First-principles data

crystal; symmetry; method; theoretical band gap [eV]
HfMg₂O₄; No. 12; HSE06; 5.5
GaMg₂N₄Sb; No. 7; HSE06; 2.9